Calculated properties

Q: What does HSE06 give for Si on Hf's site near the interface of monoclinic HfO2(001) on amorphous SiO2 (3.9 Å into the monoclinic HfO₂ layer from interface 1, 7-fold coordinated by O) (remark: one site in one model; includes a wider rearrangement of the stack; involves a charge at which the stack's own anions bond to each other; this method missed its lab check)?
A: The transition level above valence band of monoclinic HfO2 (+2/0) is 1.59 eV, the transition level below conduction band of monoclinic HfO2 (+2/0) is 4.10 eV, the transition level above valence band of amorphous SiO2 (+2/0) is 2.14 eV and the transition level below conduction band of amorphous SiO2 (+2/0) is 5.33 eV.